First-principles data

Crystal & Case & Functional & Remark & log10 of the pre-exponential factor for the reaction from the adsorbed state in s⁻¹ at 250 °C & log10 of the first-order rate constant for reaction of the adsorbed species, in s⁻¹, at 250 °C \\
\hline
amorphous SiO$_2$ surface bearing 4.1 OH groups per nm² & reaction O-H* + Zr(NMe2)4 → O-Zr(NMe2)3* + HNMe2 (Zr(NMe2)4 = tetrakis(dimethylamido)zirconium) at a full inhibitor layer of acetic acid (bound by AcOH + OH* → C2H3O2* + H2O; 3.4 per nm²), 10 Pa gas pressure, 1.45 nm² cell & transition-state theory on r2SCAN+rVV10 & not checked against measurements; from a constrained structure, not a true saddle; one patch of a glass that a learned potential made; the slab has a lower form; with estimated vibrations & 13.1 & 3.0 \\
clean Ru(0001) & reaction Hf(NMe2)4 → C8H23HfN4* + H* (by C-H scission; Hf(NMe2)4 = tetrakis(dimethylamido)hafnium) at a full inhibitor layer of butylamine (bound by BuNH2 → C4H10N* + ½ H2; 2.5 per nm²), 10 Pa gas pressure, 1.57 nm² cell & transition-state theory on r2SCAN+rVV10 & not checked against measurements; with estimated vibrations & 8.6 & -0.3 \\